{"compound": "BeMgCd2Te2Se2", "space_group": "Cmm2", "method": "PBEsol", "remark": "doubtful", "average electronic part of the relative permittivity": 7.274, "isotropically averaged refractive index n(λ → ∞)": 2.697}
{"compound": "monoclinic lithium aluminum gallium iodide (Li2AlGaI8)", "space_group": "C2", "method": "r²SCAN+D3(BJ)", "average electronic part of the relative permittivity": 3.338, "isotropically averaged refractive index n(λ → ∞)": 1.827}
{"compound": "NaScBi2O6", "space_group": "R3", "method": "AK13", "remark": "doubtful", "average electronic part of the relative permittivity": 5.578, "isotropically averaged refractive index n(λ → ∞)": 2.362}
{"compound": "tetragonal magnesium copper hafnium telluride (MgCu2HfTe4)", "space_group": "I-42m", "system": "-3% biaxial strain in the (001) plane, other dimensions held", "method": "PBEsol", "remark": "doubtful", "average electronic part of the relative permittivity": 10.70, "isotropically averaged refractive index n(λ → ∞)": 3.271}
{"compound": "LiNbO3-type ZnSnO3", "space_group": "R3c", "system": "+2% biaxial strain in the (11-20) plane", "method": "PBEsol", "remark": "doubtful", "average electronic part of the relative permittivity": 5.085, "isotropically averaged refractive index n(λ → ∞)": 2.255}
{"compound": "orthorhombic Mg2HgZnTe2Se2", "space_group": "Pmm2", "method": "r2SCAN", "average electronic part of the relative permittivity": 6.571, "isotropically averaged refractive index n(λ → ∞)": 2.563}
{"compound": "monoclinic lanthanum gold selenide (LaAuSe2)", "space_group": "C2/m", "method": "r²SCAN+D4", "average electronic part of the relative permittivity": 6.983, "isotropically averaged refractive index n(λ → ∞)": 2.643}
{"compound": "triclinic HgGaAlS3Se", "space_group": "P1", "method": "PBEsol", "average electronic part of the relative permittivity": 6.947, "isotropically averaged refractive index n(λ → ∞)": 2.636}
{"compound": "triclinic ordered Al0.75Ga0.25O", "space_group": "P1", "system": "+1.2% uniaxial strain along [001]", "method": "r²SCAN+D3(BJ)", "average electronic part of the relative permittivity": 3.899, "isotropically averaged refractive index n(λ → ∞)": 1.975}
{"compound": "monoclinic mercury indium tin iodide (HgIn2SnI4)", "space_group": "C2/m", "method": "PBEsol", "remark": "doubtful", "average electronic part of the relative permittivity": 10.96, "isotropically averaged refractive index n(λ → ∞)": 3.311}
{"compound": "cubic zirconium rhodium bismuth antimonide (Zr4Rh4BiSb3)", "space_group": "P-43m", "method": "r2SCAN", "remark": "doubtful", "average electronic part of the relative permittivity": 15.59, "isotropically averaged refractive index n(λ → ∞)": 3.949}
{"compound": "MgZn3Se4", "space_group": "P-43m", "method": "r2SCAN", "average electronic part of the relative permittivity": 5.787, "isotropically averaged refractive index n(λ → ∞)": 2.406, "Δn (n_e − n_o)": 0.000}
{"compound": "monoclinic cesium rubidium indium iodide (CsRbIn2I4)", "space_group": "C2", "method": "PBEsol", "average electronic part of the relative permittivity": 4.496, "isotropically averaged refractive index n(λ → ∞)": 2.120}
{"compound": "monoclinic InGaSSe2", "space_group": "Cc", "method": "PBEsol", "remark": "doubtful", "average electronic part of the relative permittivity": 7.647, "isotropically averaged refractive index n(λ → ∞)": 2.765}
{"compound": "monoclinic Fr2AsOCl3F2", "space_group": "Cm", "method": "PBEsol", "average electronic part of the relative permittivity": 2.772, "isotropically averaged refractive index n(λ → ∞)": 1.665}
{"compound": "trigonal cadmium mercury zinc sulfide (Cd2HgZn3S6)", "space_group": "P3m1", "system": "+2% biaxial strain in the (10-10) plane", "method": "PBEsol", "remark": "doubtful", "average electronic part of the relative permittivity": 7.011, "isotropically averaged refractive index n(λ → ∞)": 2.648}
{"compound": "monoclinic Y2ScCu2AgO6", "space_group": "C2", "method": "PBEsol", "average electronic part of the relative permittivity": 5.416, "isotropically averaged refractive index n(λ → ∞)": 2.327}
{"compound": "cubic indium germanate", "method": "HLE16", "average electronic part of the relative permittivity": 3.998, "isotropically averaged refractive index n(λ → ∞)": 1.999, "Δn (n_e − n_o)": 0.000}
{"compound": "orthorhombic KTlInTaSe4", "space_group": "I222", "method": "PBEsol", "average electronic part of the relative permittivity": 7.568, "isotropically averaged refractive index n(λ → ∞)": 2.751}
{"compound": "monoclinic InGaAlP2As", "space_group": "Cm", "method": "PBEsol", "remark": "doubtful", "average electronic part of the relative permittivity": 10.84, "isotropically averaged refractive index n(λ → ∞)": 3.293}
{"compound": "rhombohedral BaHfS3 (barium hafnium sulfide)", "space_group": "R-3c", "method": "r²SCAN+D3(BJ)-ATM", "average electronic part of the relative permittivity": 7.742, "isotropically averaged refractive index n(λ → ∞)": 2.783}
{"compound": "orthorhombic scandium gallium aluminum nitride (Sc2Ga3AlN6)", "space_group": "Cmmm", "method": "PBEsol", "remark": "doubtful", "average electronic part of the relative permittivity": 8.977, "isotropically averaged refractive index n(λ → ∞)": 2.996}
{"compound": "monoclinic Li2SrSnTe3Se", "space_group": "Cm", "method": "r2SCAN", "remark": "doubtful", "average electronic part of the relative permittivity": 6.388, "isotropically averaged refractive index n(λ → ∞)": 2.527}
{"compound": "cubic barium calcium gold arsenide (BaCaAuAs)", "space_group": "F-43m", "method": "PBEsol", "remark": "doubtful", "average electronic part of the relative permittivity": 26.02, "mean κ_lat (T = 300 K) [W m-1 K-1]": 0.682, "isotropically averaged refractive index n(λ → ∞)": 5.101}